Computed values

Task: estimate the G0W0 from r2SCAN (with r2SCAN's spin-orbit coupling added) result for PbSe (space group Cmcm).
Answer: smallest direct bandgap in single-shot GW (G₀W₀) with spin–orbit effects 1.03 eV and calculated G0W0+SOC direct–fundamental gap difference 0.04 eV

Q: What does r2SCAN+rVV10 give for Pd(AsF6)2 (space group P-1)?
A: The compression modulus is 28 GPa.

Q: What does r2SCAN meta-GGA give for TiTa44B90 (space group C2/m)?
A: The D_calc is 12.14 g cm⁻³, the energy above the convex hull of competing phases is 61 meV/atom, the cohesive energy per atom is 7.45 eV atom⁻¹ and the DOS(EF) is 0.30 per eV per atom.

Task: estimate the the study of adsorption in HSE06 (starting from r2SCAN's structures) result for a (0001) slab of Hf2ZrC2 (space group R-3m).
Answer: HSE06 adsorption energy of CO -2.751 eV

Q: What does r2SCAN+rVV10 give for HgZn2S3 (space group Cc)?
A: The cell volume per atom is 21 Å³/atom.

Q: What does G0W0 from r2SCAN give for Ag2HgI2 (space group C2/m)?
A: The calculated Eg^QP (G₀W₀) is 1.72 eV.

Task: estimate the DFT-LDA result for Hf3Ni2Si3 (space group Cmcm).
Answer: mean formation energy of a set of vacancies 2.40 eV

Q: What does r2SCAN+rVV10 give for ordered InSb0.5As0.5 (space group I-42d)?
A: The shear modulus μ is 25 GPa and the modulus of elasticity is 65 GPa.

Task: estimate the r2SCAN+rVV10 result for BiCdS2Br (space group C2/m).
Answer: E_form -0.7 eV atom⁻¹

Task: estimate the r2SCAN+rVV10 result for β-Ca3Al2N4.
Answer: D_calc 3.23 g cm⁻³, energy above the convex hull of competing phases -13 meV/atom and cohesive energy per atom 5.09 eV atom⁻¹
As measured, Ca3Al2N4 (monoclinic, first polymorph) has a density of 3.097 g/cm³ (single crystal, calculated from X-ray cell).

Q: What does HSE06+D3 give for ordered Hg0.75Cd0.25Te (space group P-43m)?
A: The calculated band gap is 0.4 eV.

Task: estimate the r2SCAN meta-GGA result for CaTi3O (space group Cmcm).
Answer: crystal elongation from the Wulff construction 1.28, flatness of the Wulff construction 1.085, dominant facet family's share of the equilibrium crystal shape (ECS) area 38 %, surface energy weighted by Wulff facet area fractions 1.17 J/m², energy of formation of a 5 nm nanocrystal -0.793 eV atom⁻¹ and Wulff crystal sphericity 0.93

Task: estimate the r2SCAN meta-GGA result for a neutral O monovacancy in Ca4Sn4O11 (space group P1).
Answer: net magnetic moment of the vacancy supercell relative to the pristine supercell 0.00 Bohr magnetons

Task: estimate the HSEsol result for Tl24Mg3SnCl32 (space group Pm-3m).
Answer: net spin moment 0.0 Bohr magnetons per atom

Q: What does DFT (PBEsol) give for In6WO12 (space group R-3)?
A: The shear modulus μ is 65 GPa and the modulus of elasticity is 171 GPa.

Task: estimate the r2SCAN+U result for a neutral Ni monovacancy in Ag2NiMnO4 (space group P2/m).
Answer: net magnetic moment of the vacancy supercell relative to the pristine supercell 4 Bohr magnetons